{"compound": "clean (0001) facet of Ru", "system": "reaction [C4H9N]H* + HfCl4 → [C4H9N]HfCl3* + HCl at a full inhibitor layer of butylamine (bound by BuNH2 → C4H10N* + ½ H2; 2.5 per nm²), slab cell with a surface area of 1.57 nm²", "method": "rev-vdW-DF2//r2SCAN+rVV10", "remark": "not checked against measurements; the separated products may be too high", "energy of the separated products relative to the separated reactants [eV]": 1.35}
{"compound": "H2O2 adsorbate on Si(111) with a complete Si–H termination layer", "system": "coverage 0.87 per nm², reacted: split into 2 × OH (on Si), 1 O-O bond opened", "method": "ωB97M-V//r2SCAN+rVV10", "remark": "not checked against measurements; other products may be lower", "reactive chemisorption energy, gas-phase reference (negative = exothermic) [eV]": -4.40}
{"compound": "amorphous Si3N4 with 4.3 NH2 and 4.3 NH per nm²", "system": "bis(ethylcyclopentadienyl)ruthenium adsorbed on a full inhibitor layer of butanoic acid (bound by nPrCOOH + NH2* → C4H7O2* + NH3; 4.3 per nm²), less one molecule per cell,, 1.16 nm² cell, gas at 10 Pa", "method": "transition-state theory on HSE06-D3(BJ)//r2SCAN+rVV10", "remark": "not checked against measurements; one patch of a glass that a learned potential made; the slab has a lower form; with estimated vibrations", "log10(equilibrium coverage) of the molecularly adsorbed species at 250 °C, as a fraction of sites and with reactions neglected": -7.8}
{"compound": "amorphous InGaZnO_x (In/Ga/Zn molar ratio 5/1/3)", "system": "H atom (neighbours Ga at 1.70 Å (which has 3 O), In at 2.39 Å (5 O); nearest O at 2.66 and 2.84 Å) at an O vacancy holding one H (charge +1; as H on metal; the missing O was bonded to 2 In, 1 Ga and 1 Zn; nearest metals Ga at 2.0 Å, In at 2.3 Å, In at 2.5 Å, Zn at 2.5 Å and In at 3.4 Å)", "method": "LAK on r2SCAN geometries", "remark": "such values missed their lab check, which had only other elements; a learned potential made the glass", "²H C_Q [MHz]": 0.046, "ηQ": 0.23}
{"compound": "bare MgO(100)", "system": "surface Mg atom (bonded to 5 O, and to F of the adsorbate; 2.2 Å below the adsorbate-free surface's top heavy atom) beside reacted F2 (split into 2 × F (on Mg)), coverage 0.71 per nm²", "method": "PBEsol ΔSCF on r2SCAN+rVV10 geometries", "remark": "its lab check passed, but had no case like this; other products may be lower", "Mg 2p3/2 BE shift from the substrate signal [eV]": 0.13}
{"compound": "Ni(CH3C(O)CHC(CH2)O)(acac) adsorbed on Ni/Si-terminated NiSi(111)", "system": "acac: acetylacetonate", "method": "rev-vdW-DF2", "remark": "close to its periodic image, so may depend on the cell's size", "minimum adsorbate–surface Ni–Si distance [Å]": 2.26, "shortest Ni_ads–Ni_surf distance [Å]": 2.70, "minimum adsorbate–surface C–Si distance [Å]": 1.95, "minimum adsorbate–surface C–Ni distance [Å]": 2.13, "minimum adsorbate–surface O–Si distance [Å]": 1.69, "longest C-C bond length in the adsorbate [Å]": 1.53}
{"compound": "(CH3)3CN* on Si-terminated tetragonal WSi2(112)", "system": "lateral cell area: 1.66 nm²", "method": "rev-vdW-DF2", "remark": "not checked against measurements", "mean formation energy per adsorbate at 0.6 per nm², referenced to CH4(g), NH3(g) and H2(g) [eV]": 1.70, "mean formation energy per adsorbate at 1.2 per nm², referenced to CH4(g), NH3(g) and H2(g) [eV]": 1.71, "mean formation energy per adsorbate at 1.8 per nm², referenced to CH4(g), NH3(g) and H2(g) [eV]": 1.77, "mean formation energy per adsorbate at 2.4 per nm², referenced to CH4(g), NH3(g) and H2(g) [eV]": 1.80, "mean formation energy per adsorbate at 4.2 per nm², referenced to CH4(g), NH3(g) and H2(g) [eV]": 2.60}
{"compound": "Ti(C6H6)2* on Si-terminated TiSi(210) (cell axes b < c < a)", "method": "optB88-vdW//rev-vdW-DF2", "remark": "the same calculation in rev-vdW-DF2 missed its lab check", "Ead (negative = bound) [eV]": -1.11, "formation energy relative to Ti(s), CH4(g) and H2(g) [eV]": 11.40}